Within DFT-PBEsol, MoNi3Ge2Si2 (space group #6) (remark: doubtful: it includes the strain energy of another functional's geometry) is found to have a formation energy of -0.30 eV/atom.